DFT-HSE06 run on monoclinic AgAuCl4 [P21/c] finished: calculated band gap = 1.5 eV
DFT-r2SCAN run on FeIr3 [P63/mmc] finished: magnetic polarization (J = μ_0M) from r2SCAN = 0.00 T
HSE06 with spin-orbit coupling run on trigonal Na2TeI6 [P-31m] finished: calculated band gap = 1.9 eV
DFT-r2SCAN run on rhombohedral Sr2FeTiO6 [R-3m] finished: net magnetization = 0.4 μB per atom
r2SCAN+U+V (U and V by linear response) run on orthorhombic KFeRuF7 [Imma], element: Fe finished: band gap calculated with r²SCAN+U+V = 2.24 eV
DFT-r2SCAN run on cubic ordered Mg0.5Zn0.5Ag [Fm-3m] finished: mass density = 7.66 g/cm3, energy relative to competing phases = 4 meV atom⁻¹, cohesive energy of the solid = 2.36 eV/atom, density of states at the Fermi level = 0.25 per eV per atom
DFT-HSE06 run on monoclinic AgIn2Te3I [Cm] finished: calculated Eg (direct) = 1.27 eV
DFT-PBE run on ScTiSi [P-62m] finished: ΔHf = -0.6 eV/atom